Computed values

DFT-LDA run on 3R graphite (carbon), -2% axial strain in the [11-20] direction finished: total energy per atom referenced to zero strain = 12.22 meV/atom, uniaxial stress (tension positive) = -22.27 GPa
DFT (PBEsol) run on Ti2MoSi (P42/mmc) (remark: doubtful) finished: ρph(300 K) in the ab plane = 81.34 micro-ohm cm, c-axis electron-phonon resistivity at 300 K = 81.49 micro-ohm cm, electron-phonon coupling strength λ = 0.886, electron mean free path λ (300 K) = 1.398 nm
SevenNet-l3i5 (machine-learned potential) run on Mg2YAg (F-43m) finished: min. optical phonon freq. at Γ (imag. as negative) = 79.03 cm-1
N12 run on Li2InRhO4 (P2/m) (remark: doubtful) finished: direction-averaged optical dielectric constant = 5.204, orientationally averaged refractive index in the long-wavelength limit = 2.281
DFT (PBEsol) run on Tl3PS3 (R3m) finished: mean atomic volume = 24.9 Å³/atom
DFT (PBEsol) run on LaAlTe2 (Pm) finished: transverse sound velocity vt of the polycrystalline aggregate = 2.379 km/s, Debye characteristic temperature from elastic data = 258.1 K
PBEsol+SOC run on YScIrZn (F-43m) finished: density of states within about 0.2 eV of the Fermi energy = 0.557 states/eV per atom, Fermi-surface average of vF = 4.969 10⁵ m/s
r2SCAN meta-GGA run on Mn3Co4Sn (I4/mmm) (remark: without LO-TO splitting) finished: top zone-centre optical mode = 295 cm-1
DFT-LDA run on Ca2PtIn (P4/mmm) finished: mean atomic volume = 22.6 Å³/atom
HSE06 hybrid DFT run on La2Ni2GeSi (P-6m2) finished: formation energy per atom = -0.74 eV atom⁻¹
WC run on Li2Be2PSb (P4mm) finished: mean atomic volume = 15.4 Å³/atom
PBEsol+DMFT run on ThCr2Si2-type LaCo2P2 finished: calculated E_gap = 0.00 eV; vs expt.: band gap = 0 eV (a metal, no gap)
DFT (PBEsol) run on ScTi2PdN (I4/mcm) finished: formation energy per atom = -1.19 eV atom⁻¹
DFT (PBEsol) run on ordered Sn0.5Ge0.25Si0.25 (R3m) finished: K0 = 55 GPa
DFT (PBEsol) run on TaIrNiZn (I-4m2) (remark: doubtful) finished: bulk resistivity at room temperature = 43.0 micro-ohm cm
DD-r2SCANH run on MgZn5CdTe7 (Cm) finished: calculated minimum direct energy gap = 2.322 eV